DFT results

Formula, Symmetry, Case, Theory, Remark, Result, experiment
CdSiSeTe2, R3m, -3.6% biaxial strain in the (0001) plane, DFT (LDA), "doubtful: the k-mesh, or the interpolation on it, may be too coarse", density of electronic states g(E) within roughly 0.2 eV on either side of the Fermi level 0.374 states/eV per atom, -
Ni3N, P6322, -, WC, -, density of electronic states g(E) within roughly 0.2 eV on either side of the Fermi level 0.597 states/eV per atom, -
TaWC, "P3m1, No. 156", -, DFT-PBEsol, -, density of electronic states g(E) within roughly 0.2 eV on either side of the Fermi level 0.327 states/eV per atom; mean Fermi speed 6.724 10⁵ m/s; GH 172.0 GPa; Young's modulus (Voigt–Reuss–Hill average) 433.4 GPa; stiffness matrix element C11 544.5 GPa; stiffness matrix element C12 147.6 GPa, -
PdNiSi₂, "P2₁, No. 4", -1.5% uniaxial strain along [001], TPSS, -, density of electronic states g(E) within roughly 0.2 eV on either side of the Fermi level 0.309 states/eV per atom, -
Ta₂W₃N₅, "P6̄m2, No. 187", +2.4% biaxial strain in the (0001) plane, rVV10, -, density of electronic states g(E) within roughly 0.2 eV on either side of the Fermi level 0.405 states/eV per atom, -
B1 HfN, -, -, SCAN, -, density of electronic states g(E) within roughly 0.2 eV on either side of the Fermi level 0.291 states/eV per atom; mean Fermi speed 11.31 10⁵ m/s, -
PdRu₃SiGe₃, "Pm, No. 6", -, DFT-PBEsol, -, density of electronic states g(E) within roughly 0.2 eV on either side of the Fermi level 0.464 states/eV per atom, -
K5NBr2, P4/mmm, -, DFT-PBEsol, doubtful, density of electronic states g(E) within roughly 0.2 eV on either side of the Fermi level 0.190 states/eV per atom, -
TiAlO₃, "R3c, No. 161", -, DFT (LDA), -, density of electronic states g(E) within roughly 0.2 eV on either side of the Fermi level 0.496 states/eV per atom; spin polarization P close to the Fermi level 88.28 %; maximum spin magnetic moment on a single atom 0.665 Bohr magnetons, -
FeB-type HfSi, "Pnma, No. 62", "+2% uniaxial strain along [100], other dimensions held", DFT-PBEsol, -, "density of electronic states g(E) within roughly 0.2 eV on either side of the Fermi level 0.235 states/eV per atom; energy difference ΔE with respect to the unstrained lattice 5.011 meV atom⁻¹; σ (uniaxial, tension positive) 4.809 GPa", -
ordered Hf₀.₅Zr₀.₅N, "P6̄m2, No. 187", +1.6% biaxial strain in the (0001) plane, DFT-PBEsol, -, density of electronic states g(E) within roughly 0.2 eV on either side of the Fermi level 0.248 states/eV per atom; energy difference ΔE with respect to the unstrained lattice 10.76 meV atom⁻¹; mean in-plane normal stress in the tension-positive convention 9.612 GPa, -
CdSn₂CuO₄, "Imm2, No. 44", -, DFT-PBE, doubtful, density of electronic states g(E) within roughly 0.2 eV on either side of the Fermi level 0.269 states/eV per atom; maximum spin magnetic moment on a single atom 0.397 Bohr magnetons, -
Mo, "Im3̄m, No. 229", at 4 GPa, DFT (LDA), -, density of electronic states g(E) within roughly 0.2 eV on either side of the Fermi level 0.618 states/eV per atom; mean Fermi speed 8.155 10⁵ m/s, -
ZrPd5, F-43m, on the lattice of ZrCu5, DFT-PBEsol, -, density of electronic states g(E) within roughly 0.2 eV on either side of the Fermi level 0.527 states/eV per atom, -
V₃S₄Se₂, "P3̄m1, No. 164", -, PBE+D2, doubtful, density of electronic states g(E) within roughly 0.2 eV on either side of the Fermi level 0.750 states/eV per atom, -
Hf₂N, "P4₂/mnm, No. 136", -, SCAN, -, density of electronic states g(E) within roughly 0.2 eV on either side of the Fermi level 0.410 states/eV per atom, -
YHf₂Zr, "P6̄m2, No. 187", -, LAK, -, density of electronic states g(E) within roughly 0.2 eV on either side of the Fermi level 0.798 states/eV per atom; mean Fermi speed 3.123 10⁵ m/s, -
Cs, Fm-3m, -, rSCAN, -, density of electronic states g(E) within roughly 0.2 eV on either side of the Fermi level 1.203 states/eV per atom; mean Fermi speed 5.876 10⁵ m/s, -
In₂NP, "P3̄m1, No. 164", -, vdW-DF-cx, -, density of electronic states g(E) within roughly 0.2 eV on either side of the Fermi level 0.388 states/eV per atom; mean Fermi speed 6.908 10⁵ m/s, -
V, "Im3̄m, No. 229", -, DFT-PBEsol, -, density of electronic states g(E) within roughly 0.2 eV on either side of the Fermi level 1.709 states/eV per atom; mean Fermi speed 4.091 10⁵ m/s; GH 35.32 GPa; Young's modulus (Voigt–Reuss–Hill average) 100.0 GPa; stiffness matrix element C11 291.1 GPa; stiffness matrix element C12 151.6 GPa, "shear modulus = 46.7 GPa (A2), Young's modulus = 127.6 GPa (isotropic mean value), C11 = 232 GPa (bcc), C12 = 119 GPa (single crystal, 300 K)"
ReSSe, P-6m2, -, rVV10, -, density of electronic states g(E) within roughly 0.2 eV on either side of the Fermi level 1.059 states/eV per atom; stiffness matrix element C11 42.31 GPa; stiffness matrix element C12 43.34 GPa; stiffness matrix element C13 29.44 GPa; stiffness matrix element C33 60.18 GPa; stiffness matrix element C44 15.84 GPa, -
Al₂RuFeO₆, "C2/m, No. 12", -, DFT-r2SCAN, -, density of electronic states g(E) within roughly 0.2 eV on either side of the Fermi level 0.459 states/eV per atom; spin polarization P close to the Fermi level -1.64 %; maximum spin magnetic moment on a single atom 3.576 Bohr magnetons, -
ordered SrGa₁.₅Al₂.₅, "P2, No. 3", -1.2% uniaxial strain along [001], DFT-PBEsol, -, "density of electronic states g(E) within roughly 0.2 eV on either side of the Fermi level 0.228 states/eV per atom; energy difference ΔE with respect to the unstrained lattice 0.908 meV atom⁻¹; σ (uniaxial, tension positive) -1.117 GPa", -
Fe₃Pt₂Co₃, "P4̄m2, No. 115", "+1% biaxial strain in the (001) plane, other dimensions held", DFT-PBEsol, -, density of electronic states g(E) within roughly 0.2 eV on either side of the Fermi level 1.010 states/eV per atom; spin polarization P close to the Fermi level -62.05 %; maximum spin magnetic moment on a single atom 2.752 Bohr magnetons, -
Ru₂PtNi, "P2/m, No. 10", at 5 GPa, DFT-PBEsol, -, density of electronic states g(E) within roughly 0.2 eV on either side of the Fermi level 1.420 states/eV per atom; mean Fermi speed 3.181 10⁵ m/s, -
FeAuGa2, P4/mmm, -, SCAN, -, density of electronic states g(E) within roughly 0.2 eV on either side of the Fermi level 0.372 states/eV per atom; mean Fermi speed 4.763 10⁵ m/s, -
Zr₃S₂Se₂Te₂, "C2/m, No. 12", -, r2SCAN+rVV10, doubtful, density of electronic states g(E) within roughly 0.2 eV on either side of the Fermi level 0.078 states/eV per atom, -
ZrPdGe₂Si₂, "C2, No. 5", -, r2SCAN+rVV10, -, density of electronic states g(E) within roughly 0.2 eV on either side of the Fermi level 0.479 states/eV per atom, -
In₂AlAsBi₂, "P3m1, No. 156", at 2 GPa, DFT-r2SCAN, -, density of electronic states g(E) within roughly 0.2 eV on either side of the Fermi level 0.043 states/eV per atom, -
AgZn, "Pm3̄m, No. 221", on the lattice of MnZn, DFT-PBEsol, -, density of electronic states g(E) within roughly 0.2 eV on either side of the Fermi level 0.215 states/eV per atom; mean Fermi speed 15.35 10⁵ m/s, -
IrPtAgAl, "P4mm, No. 99", -, SCAN, -, density of electronic states g(E) within roughly 0.2 eV on either side of the Fermi level 0.624 states/eV per atom; mean Fermi speed 4.957 10⁵ m/s, -
MoSi2-type Hf₂Cu, "I4/mmm, No. 139", -, DFT-PBEsol, -, density of electronic states g(E) within roughly 0.2 eV on either side of the Fermi level 0.494 states/eV per atom; mean Fermi speed 3.925 10⁵ m/s, -